Computed values

[WC] tetragonal TiTaCu (100) surface (space group P4/nmm), 9.5 Å film: average DOS within approximately ±0.2 eV of the Fermi level = 1.027 states/eV per atom
[DFT-LDA] orthorhombic InGaNSb (100) surface (space group Pmn21), 11.5 Å film: electron affinity (EA) = 4.55 eV
[r²SCAN+rVV10] rhombohedral Zr2IrCo (space group R-3m), neutral Co-on-Zr antisite defect, 32-atom cell, from the pure elements (remark: doubtful: it includes the strain energy of another functional's geometry): formation energy E_f = 1.89 eV
[DFT-LDA] RbBi2Br7 (space group P-1), (010) surface, 9.1 Å film: valence band maximum below the vacuum level = 6.84 eV
[r²SCAN] rhombohedral ordered AlAs0.5Sb0.5 (space group R-3m), Sn-for-Sb substitution, 1 in 13: average DOS within approximately ±0.4 eV of the Fermi level = 0.311 states/eV per atom
[rVV10] SbS (space group P-3m1), Sn substituting for Sb (site 2 of 3), 1 in 24 (remark: doubtful): ΔE_sub = -0.44 eV
[r²SCAN+D3(BJ)] orthorhombic LiSc2NbN4 (space group Fmm2), P-for-N substitution (next to 1 Li, 1 Nb and 4 Sc), 1 in 16: calculated largest gap near E_F = 1.021 eV, calculated occupied-unoccupied gap = 1.021 eV
[MACE-MPA-0 (machine-learned potential)] monoclinic Y2AlCoIr2 (space group C2/m): transverse wave speed c_T in a polycrystalline solid = 2.146 km s⁻¹, Debye temperature from elastic wave velocities = 276.0 K
[DFT-LDA] Nb8RuAl3C4 (space group Imm2), neutral Ru interstitial, 32-atom cell: average DOS within approximately ±0.4 eV of the Fermi level = 0.477 states/eV per atom
[r²SCAN] ZrSi2-type hafnium disilicide: average DOS within approximately ±0.4 eV of the Fermi level = 0.244 states/eV per atom
[HSE] triclinic Zn4In4GaGe3 (space group P1): calculated E_g = 0.00 eV
[GGA-PBEsol] LaIrAl3, (100) thin film, about 9 Å thick, with In for the outermost Al (remark: doubtful): average DOS within approximately ±0.2 eV of the Fermi level = 0.721 states/eV per atom